DFT results

Q: What does HSEsol give for SnSiGe3 in C2/m?
A: The SnSi4–SnGe4 mixing energy (C2/m endmembers as reference) is 0.291 meV/atom.